Q: What does PBEsol give for FeCo4Pd8 in C2/m (at p = 8 GPa)?
A: The magnetic moment per atom is 1.0 μB per atom.

Task: estimate the r²SCAN result for a sheet of TiSn2Se6 (+4% biaxial strain in its plane).
Answer: avg. NN distance rNN 2.676 angstrom, thickness between the outermost atoms 3.064 angstrom, shortest Ti–neighbor distance in the first coordination shell 2.627 angstrom and maximum distance from Ti to its first-shell neighbors 2.649 angstrom

Q: What does PBEsol+DMFT give for WMn4Al in F-43m?
A: The largest paramagnetic-state d-shell local moment at long times is 0.601 μB, the largest instantaneous d-shell magnetic moment is 2.037 μB and the quasiparticle mass enhancement factor m*/mb is 1.635.

Q: What does HSE06 give for TaAg6Al5 in Cmmm?
A: The theoretical band gap is 0.0 eV.